Simulation summary

We ran MACE-MPA-0 (machine-learned potential) on Sr3CaS4 in Pm-3m and found that its energy of formation is -2.14 eV/atom.
When CsLi$_{2}$RbSe$_{4}$Sn in P2, monoclinic is calculated with HSE06 (remark: without LO-TO splitting), the top optical phonon is 352 cm-1.
We ran PBEsol on Ta4AuC2S in P-6m2 and found that its phonon-limited resistivity at 300 K is 34.0 μΩ cm.
We ran rVV10 on S$_{3}$TeW$_{2}$ in Pm, monoclinic and found that its volume is 20.8 Å³/atom.
We ran PET-MAD-S 1.6 (machine-learned potential) on HfTiWCu in Imm2 and found that its highest zone-centre vibration of the computed cell is 251.2 cm⁻¹.
We ran PBEsol on Ag$_{2}$Bi$_{2}$K$_{2}$NaRb in Pm, monoclinic and found that its bulk modulus is 18 GPa.
When Al$_{3}$B$_{2}$Ga$_{3}$Sb$_{8}$ in R3m, rhombohedral is calculated with PET-MAD-S 1.6 (machine-learned potential), the volume is 26.3 Å³/atom.
We ran HSE06 on Mg2AsP7 in P1 (-1% biaxial strain in the (001) plane) and found that its volume is 19.8 Å³/atom.
When GeTe$_{8}$V$_{4}$ in F$\bar{4}$3m, cubic is calculated with PBEsol (remark: without LO-TO splitting), the top optical phonon is 295 cm-1.
We ran HISS on HfSn$_{2}$Ti in P4/mmm, tetragonal and found that its density of states within about 0.2 eV of the Fermi level is 0.315 states/eV per atom and its mean Fermi velocity is 5.600 10⁵ m/s.
When MoO$_{6}$W in R3m, rhombohedral (pressure: 6 GPa) is calculated with N12, the volume is 13.4 Å³/atom.
We ran HSE06 on L12 HfPt$_{3}$ and found that its lowest optical phonon at the zone centre (negative if imaginary) is 114.4 cm⁻¹.